Calculated properties

With r2SCAN+D3(BJ)-ATM, we obtain for MgSc₂ZrN₄ (I4̄2m) a harmonic mean of the directional hole effective masses of 1.831 m_e. With DFT-r2SCAN, we obtain for Cu₃AsTe₄ (I4̄2m) (uniaxial [100] strain of +1%) a calculated energy band gap of 0.0 eV. With DFT-PBEsol, we obtain for Hf₂TiRu₃Al₆ (Imm2) a density ρ of 7.998 g/cm^3, an average nearest-neighbor distance ⟨dNN⟩ of 2.640 Å, a cell parameter a of 4.380 Å, a b-axis length of 13.14 Å, a lattice parameter c of 6.278 Å and an average distance from Ti to its 8 nearest neighbors of 2.614 Å. Calculations on Mg₂CdO₃ (Immm) with DFT-HSE06 yield a calculated energy band gap of 1.6 eV.